First-principles data

Compound  Symmetry  Case  Functional  Remark  Result
OsAl  Pm-3m  Re impurity, rich limits from the elemental reference phases or the onset of spontaneous vacancy formation, neglecting secondary compound phases  PBEsol on r²SCAN geometries  the same calculation in r2SCAN missed its lab check; this route is in doubt  equilibrium activation energy for diffusion by the Os vacancy mechanism, relative to its most stable site (Os-rich limit) 4.74 eV; equilibrium activation energy for diffusion by the Os vacancy mechanism, relative to its most stable site (Al-rich limit) 3.59 eV
cubic BAs  F-43m  As on B's site next to a vacancy of B, in its lowest form at each charge  HSE06  the spin is unsure; not checked against measurements  relaxation volume (charge state +1, electron reservoir at the VBM) 14.2 Å³; defect relaxation volume in charge state +1 at EF = E_CBM 13.1 Å³; (dE_f/dε_∥)_min over orientations, (001) biaxial strain, tension positive, q = +1, EF = E_VBM -234 meV/%; upper bound over defect orientations of the formation energy change per unit tensile biaxial strain in the (001) plane, charge +1, Fermi level at VBM -120 meV/%; strain derivative of the defect formation energy for uniaxial stress along [110] (tensile strain positive), charge state +1, EF at the VBM, minimum over defect orientations -127 meV/%; strain coefficient of the formation energy (tension positive) for uniaxial loading along [110] with free lateral relaxation, most positive over orientations, charge +1, Fermi level at EV -55 meV/%
the reaction Al(CH3)ClI* → Al(CH3)Cl* + I* on Al/Cu-terminated θ-CuAl2(101)  -  -  optB88-vdW//rev-vdW-DF2  the same calculation in rev-vdW-DF2 missed its lab check  activation barrier relative to the adsorbed reactant 0.15 eV; saddle-point energy with respect to the gaseous reactant -1.45 eV
the gas-phase ion-pair formation e⁻ + Se(NMe2)2 → Se(NMe2)⁻ + NMe2⁺ (rearranged) + e⁻  -  -  PBE0-D3(BJ)//ωB97X-D3(BJ)  not checked against measurements  thermochemical threshold at 0 K 6.28 eV
Re  P63/mmc  substrate-free layer, 1.9 nm thick, parallel to the (10-11) plane, 18 atomic layers thick, both Re surface layers 0.35 Å above the subsurface layer as cut, current in the [1-210] direction at 300 K  RPBE on rescaled r²SCAN geometries  not checked against measurements  ballistic electrical conductance per unit transverse length 23.2 G₀/nm; area-normalized ballistic conductance 0.942 ×10¹⁵ S/m²; ballistic conductance per unit area normalised by its bulk value 0.856; ratio of electrical conductivity to that of the bulk for a common constant relaxation time 0.631
otherwise H-covered Si(001) with a (2×1) reconstruction  -  reaction Si4H10(g) → Si2H5* + Si2H5* (dissociative adsorption) at neighbouring atoms of two dimers in one row (bare Si and bare Si), lateral cell area of 2.36 nm²  r²SCAN+rVV10  not checked against measurements  energy of adsorption before reaction, with negative values for bound states -0.66 eV; reaction energy relative to the separated reactants -2.77 eV
AlN  -  S_N-Ti_Al, q = +1, S = 1/2, approximate Cs symmetry  DD-PBE0 on HSE06 geometries  -  net unpaired spin on all aluminum atoms combined 0.06 electrons; net unpaired spin on all nitrogen atoms combined 0.08 electrons; net unpaired spin on all sulfur atoms combined 0.02 electrons; net unpaired spin on all titanium atoms combined 0.83 electrons
zinc-blende InP  F-43m  Cd on In's site next to P on In's site, charge +1, Cs symmetry, local vibrational mode: the highest of 9 found about its light atoms  r2SCAN  further local modes may be missing  harmonic vibrational frequency 395 cm^-1; harmonic vibrational frequency (64-site supercell, single k-point) 397 cm^-1
CoAl  Pm-3m  (110) surface, 16.0 Å slab, relaxed in the 1×1 cell, cut between atomic planes 1.99 Å apart, with Co and Al outermost on both sides, for the Al atom 2.08 Å below the outermost atom  r2SCAN  -  out-of-plane displacement Δz from the bulk site (positive outward) 0.01 Å; displacement parallel to the surface from the ideal bulk site 0.00 Å; partial charge from Bader analysis 2.04 e; minimum Al-Co distance 2.365 Å
aqueous conversion of [CrO2(C2O4)(H2O)] (distorted trigonal bipyramidal, singlet, ligand bound by 2 carboxyl O) to [CrO2(C2HO4)(OH)(H2O)] (octahedral, singlet, ligand bound by 2 carboxyl O, protonated at carboxyl O)  -  balanced by liquid water; ligand, in any protonation state: oxalate  r²SCAN-D4/SMD//B3LYP-D4 with no outer waters  not checked against measurements  ΔG° at 25 °C 16.4 kJ/mol
extra Zn atom in borophosphosilicate glass with 3 B and 2 P per 14 Si  -  in charge state +2, EF = (E_VBM + E_CBM)/2, averaged over the most favourable site per cell  HSE06 on r²SCAN geometries  not checked against measurements; the glass is a bond-switching model  insertion energy relative to an isolated Zn atom 0.03 eV
reaction of RuH2Cl2 with H2 to form RuH3Cl and HCl in the gas phase  -  -  ωB97X-D3(BJ)  a species has a lower, rearranged form; a species is a high-lying singlet, not what would really form  r_Ru–H (new bond in product 1) 1.52 Å; Mayer bond order of the first product's new ruthenium–hydrogen bond 0.82; q_Ru (Hirshfeld, product 1) 0.36 e
monoclinic HfO2  -  F_O-Sr_Hf, charge -1, on the O site with 3 Hf at 2.04 to 2.14 Å, atom: Sr with 6 O at 2.27 to 2.44 Å and 1 F at 2.30 Å, part of the defect  r²SCAN ΔSCF  such values missed their lab check, which had only other elements  Sr 3d core-level shift with respect to Sr_Hf in the -2 charge state 0.53 eV; Sr 3d BE shift due to initial-state effects, relative to the Sr-on-Hf defect at q = -2 0.48 eV; final-state relaxation contribution to the Sr 3d BE shift (reference: Sr on the Hf sublattice at charge -2) 0.05 eV
monoclinic ZrO2  P21/c  La on Zr's site next to N on O's site, in its lowest form at each charge  HSE06  the supercell may bias an open shell's anisotropy; not checked against measurements  hydrostatic strain-induced shift in formation energy for charge state q = +3 at ΔV/V = -1.5%, with EF at the valence band maximum 367 meV; hydrostatic strain-induced shift in formation energy for charge state q = +3 at ΔV/V = +1.5%, with EF at the valence band maximum -393 meV; formation enthalpy change of the defect in charge state +3 with -2% equibiaxial strain in the (001) plane, Fermi energy at the valence-band edge 232 meV; formation enthalpy change of the defect in charge state +3 with +2% equibiaxial strain in the (001) plane, Fermi energy at the valence-band edge -547 meV; formation energy relative to the unstrained crystal at -1% strain under [100] uniaxial stress, charge +3, Fermi energy at the valence band edge 115 meV; formation energy relative to the unstrained crystal at +1% strain under [100] uniaxial stress, charge +3, Fermi energy at the valence band edge -127 meV
vacant O site near the boundary between non-crystalline La2O3 and non-crystalline HfO2  -  site with 2 Hf and 2 La neighbors in amorphous HfO2, 0.5 Å away from interface 1  TASK  one site in one model; a lower structure may be missing; the same calculation in HSE06 missed its lab check  +2/+1 trap level above the valence band edge of amorphous La2O3 3.18 eV
TaB2  P6/mmm  migration of the zinc interstitial  optB86b-vdW on r²SCAN geometries  not checked against measurements  barrier to long-range 3D migration 3.80 eV; highest saddle-point energy along the Zn diffusion path relative to bulk Zn 11.15 eV; energy of the true interstitial relative to the lowest-energy configuration, in which it occupies a host site 3.54 eV; migration barrier for purely interstitial diffusion, without occupying a host lattice site 0.26 eV
a regular Al-O bond near the interface of Al2O3 on Ge(001)  -  0.9 Å into the amorphous Al2O3 from interface 1, the upper (001) face of Ge against Al2O3, total charge 0, reaction: Al-O + HF → Al-F + H-O  RPBE  one path at one site in one model; a route with other bond changes is lower; the end is hardly a minimum; not checked against measurements  energy of the transition state relative to the final state 0.00 eV
Hf at the coincidence-site interface joining Mo(110) to TiN(001)  -  solute on an Mo site 3.2 Å from the interface, one per 0.84 nm², 12:10 cell match, 26.2° rotation, TiN strain -1.9% and -4.1%  r2SCAN  not checked against measurements; an idealized interface, with no sites tried inside the TiN  impurity segregation energy with respect to the substitutional position in bulk Mo (negative = attractive) -0.28 eV
α-cristobalite SiO2(101) with 4.9 single silanols per nm²  -  reaction Al-O-H* + ZrCl4 → Al-O-ZrCl3* + HCl (next cycle's ligand exchange; following O-H* + AlMe3 → O-AlMe2* + CH4 and then O-AlMe2* + H2O → O-AlMe(OH)* + CH4 and then O-AlMe(OH)* + H2O → O-Al(OH)2* + CH4; the grafted Al is bonded to one O and one OH of the surface), 1.63 nm² cell  r²SCAN+rVV10  the starting surface has a lower form  d(Zr–O) of the new bond in the product 1.86 Å
amorphous InGaZnO4 surface model (OH coverage = 6.9 nm⁻²)  -  band of the bend of OH bonded to Hf and In (the lower in wavenumber of 2 such; one mode per cell) at the reacting site before the step O-H* + O-HfCl3* → (O)2HfCl2* + HCl (earlier: HfCl4 binds at O-H and loses Cl as HCl), A_cell = 1.2 nm²  PBEsol  such values missed their lab check in r2SCAN+rVV10; one small patch, and a learned potential made the glass  harmonic frequency 961 cm^-1
Ge4SeS3  P-1  La_Ge, ordered alloy, Wyckoff position 2i, coordinated by 3 S at an average distance of 2.44 Å  HSE06  -  d_min(La–S), q = +1 2.85 Å; magnitude of the La displacement from its lattice site for defect charge +1 0.56 Å
ALD surface step MoI4* + H* → MoI3* + HI* on Mo(110) with 10.7 nm⁻² of preadsorbed H  -  lateral cell area: 1.12 nm²  RPBE//rev-vdW-DF2  it may split as it lands; the barrier may be too high, as the path starts above the reactants' lowest state; close to its periodic image, so may depend on the cell's size; only an estimate, as no saddle converged  activation barrier from reactants adsorbed at infinite separation 2.31 eV
β-Si3N4  P63/m  Al_Si-C_Si, total magnetic moment 2 μB for q = +1 and 1 μB for q = 0  r2SCAN  the same atoms are lower as another defect; one charge would lose its carrier to a band; such energies were too low in their lab check  vertical emission energy for radiative electron capture at charge state +1 4.56 eV; vertical valence-band-to-defect transition energy, initial charge +1 0.43 eV
interstitial H near the interface of SiO2 on the polar faces of Al0.25Ga0.75N  -  3.6 Å into the amorphous SiO2 from interface 1, the metal face, (0001), of Al0.25Ga0.75N against SiO2, bonded to 1 O at charge +1, bonded to 1 Si at charge -1  HSE06  one site in one model; its depth differs with its charge  net spin moment, q = +1 0.00 Bohr magnetons; closest-neighbor bond length of the H atom, to O, charge state +1 0.989 Å; partial charge of the hydrogen atom from intrinsic atomic orbitals, charge state +1 0.42 e